Simulation summary

Calculations on the (101) surface of ZnGa2SiAs4 (space group I-42m) (ending in half a plane of Zn over As, from the bulk band edges) with HSE06 yield a valence band maximum below the vacuum level of 5.09 eV. With r2SCAN+rVV10 with HSE06 band edges, we obtain for N on Se's site in AgInSeS (space group Cc) an unpaired electron number in the q = 0 state of 1 and an unpaired electron number in the q = -1 state of 0.00.